Relaxed structures from a DFT study of interstitial Au in GaN (P63mc)

They can include metastable forms, forms that only their symmetry keeps from distorting, and reference structures, such as a clean host or a free molecule. Many lattices were held, and may come from another functional. Learned potentials proposed many of the starting structures, and made any amorphous part.

A supercell with the defect (1 Au, 78 Ga and 78 N atoms, charge +1), relaxed in r2SCAN:
157
Lattice="11.1438 -2.7574 5.1846 -1.592 -8.2721 10.3692 6.3679 -5.5148 -10.3692" pbc="T T T"
N 7.954 -6.436 -8.414
Ga 6.369 -7.354 -7.776
N 6.382 -7.377 -5.824
N 9.541 -7.372 -5.837
N 12.748 -7.371 -5.835
N 4.818 -4.652 -5.818
Ga 6.37 -9.205 -5.184
Ga 4.797 -6.473 -5.184
Ga 11.143 -6.482 -5.243
Ga 7.962 -6.444 -5.191
N 11.129 -6.528 -3.3
N 6.37 -9.208 -3.233
N 9.541 -9.219 -3.233
N 12.726 -9.196 -3.225
N 15.909 -9.194 -3.207
N 4.791 -6.457 -3.236
N 7.964 -6.442 -3.235
N 3.222 -3.7 -3.191
N 6.354 -3.679 -3.23
Ga 4.77 -10.106 -2.597
Ga 7.956 -10.134 -2.594
Ga 11.137 -10.118 -2.59
Ga 14.315 -10.102 -2.577
Ga 6.374 -7.373 -2.597
Ga 9.529 -7.397 -2.592
Ga 12.74 -7.363 -2.601
Ga 15.922 -7.363 -2.579
Ga 4.795 -4.635 -2.575
Ga 7.92 -4.606 -2.597
N 10.895 -4.653 -0.86
N 3.201 -7.347 -0.664
N 4.775 -10.11 -0.65
N 7.968 -10.113 -0.638
N 11.144 -10.107 -0.636
N 14.314 -10.094 -0.626
N 6.373 -7.363 -0.647
N 9.556 -7.353 -0.643
N 12.74 -7.333 -0.645
N 4.769 -4.609 -0.624
N 7.905 -4.599 -0.648
N 6.366 -12.818 -0.546
N 3.24 -1.862 -0.454
Ga 4.761 -11.932 0.032
Ga 7.972 -11.936 0.04
Ga 11.141 -11.94 0.01
Ga 14.301 -11.924 0.013
Ga 3.2 -9.178 -0.028
Ga 6.371 -9.198 -0.012
Ga 9.555 -9.187 -0.001
Ga 12.724 -9.177 0.003
Ga 14.384 -6.517 0.001
Ga 4.792 -6.444 0.004
Ga 7.955 -6.437 -0.008
Ga 11.146 -6.406 -0.023
Ga 6.342 -3.679 0.015
Ga 9.465 -3.671 -0.001
Ga 1.58 -0.911 -0.009
Ga 3.189 -3.718 0.064
N 3.211 -9.175 1.913
N 6.372 -9.186 1.938
N 1.672 -6.38 1.884
N 7.961 -6.428 1.943
N 11.148 -6.403 1.93
N 9.548 -3.68 1.943
N 9.572 -14.689 2.011
N 4.76 -11.939 1.974
N 7.968 -11.945 1.987
N 11.145 -11.94 1.97
N 14.316 -11.947 1.963
N 9.561 -9.182 1.953
N 12.734 -9.173 1.959
N 4.788 -6.436 1.956
N 3.197 -3.683 1.995
N 6.364 -3.678 1.96
Ga 6.357 -12.874 2.58
Ga 9.558 -12.853 2.622
Ga 12.731 -12.864 2.605
Ga 4.794 -10.104 2.594
Ga 7.96 -10.095 2.571
Ga 11.148 -10.101 2.591
Ga 14.332 -10.104 2.576
Ga 3.203 -7.355 2.587
Ga 6.377 -7.353 2.589
Ga 9.558 -7.336 2.568
Ga 12.736 -7.327 2.588
Ga 1.608 -4.57 2.62
Ga 4.786 -4.604 2.613
Ga 7.951 -4.596 2.596
Ga 3.18 -1.832 2.583
Ga 6.385 -1.846 2.594
Ga 11.085 -4.612 2.689
N 1.864 -10.265 4.386
N 14.338 -15.628 4.542
N 6.36 -12.886 4.528
N 4.849 -10.122 4.545
N 7.965 -10.098 4.512
N 3.181 -7.37 4.543
N 6.368 -7.347 4.544
N 9.549 -7.328 4.519
N 12.731 -7.324 4.539
N 7.953 -4.589 4.545
N 9.55 -12.867 4.591
N 12.723 -12.86 4.577
N 11.15 -10.099 4.569
N 1.595 -4.617 4.561
N 4.776 -4.604 4.559
N 11.1 -4.611 4.633
Ga 7.919 -11.929 5.122
Ga 9.527 -9.158 5.121
Ga 12.776 -9.164 5.125
Ga 12.739 -14.726 5.161
Ga 4.787 -11.96 5.185
Ga 11.134 -11.935 5.181
Ga 3.289 -9.201 5.188
Ga 6.398 -9.178 5.186
Ga 1.58 -6.462 5.182
Ga 4.773 -6.436 5.192
Ga 7.955 -6.421 5.18
Ga 11.133 -6.442 5.217
Ga 3.18 -3.69 5.185
Ga 6.365 -3.687 5.194
Ga 9.529 -3.672 5.219
N 12.734 -14.735 7.102
N 7.875 -11.915 7.061
N 6.374 -9.179 7.138
N 9.489 -9.129 7.06
N 1.577 -6.463 7.135
N 4.763 -6.441 7.143
N 7.939 -6.413 7.133
N 3.227 -9.214 7.184
N 11.143 -6.45 7.163
N 11.096 -11.918 7.26
Ga 9.343 -12.999 7.549
Ga 11.158 -9.861 7.555
Ga 12.807 -12.906 7.68
N -0.009 -9.19 7.703
Ga 4.815 -10.121 7.802
Ga 7.951 -10.097 7.755
Ga 3.18 -7.367 7.797
Ga 6.359 -7.344 7.782
Ga 9.52 -7.311 7.785
Ga -0.012 -7.3 7.879
Ga 1.737 -10.193 8.038
Ga 10.675 -11.677 9.253
N 11.078 -9.866 9.515
N 7.962 -10.108 9.715
N 6.359 -7.347 9.736
N 9.516 -7.305 9.733
N 4.787 -10.111 9.755
N 3.182 -7.351 9.752
Ga 3.229 -9.167 10.445
Ga 6.371 -9.18 10.376
Ga 9.508 -9.123 10.373
Au 11.822 -12.338 11.081
N 6.381 -9.187 12.329
N 9.558 -9.191 12.315
Ga 7.971 -10.116 12.962
